First-principles data

compound & space group & method & remark & mixing energy relative to Cd$_{5}$STe$_{4}$ and Cd$_{5}$SSe$_{4}$ in the Cm structure [meV atom⁻¹] \\
\hline
Cd$_{5}$STe$_{3}$Se & Pm & GGA-PBEsol & - & 6.921 \\
Cd5STeSe3 & Pm & HSE06 hybrid DFT & doubtful: it includes the strain energy of another functional's geometry & 6.729 \\